Calculated properties

Formula, System, Functional, Remark, Quadrupole coupling eQVzz/h of ⁶⁹Ga [MHz], Net spin on the atom (in its Voronoi cell) [electrons]
GaN, "defect pair of Al incorporated on the Ga sublattice and F incorporated on the N sublattice, charge +1, spin 1/2, about Cs symmetry, nucleus: Ga with 3 N at 1.89 to 1.91 Å, 3.4 Å from the atom with the most spin, mean of 2 alike", r²SCAN on HSE06 geometries, this charge is never the stable one, 79.5, 0.053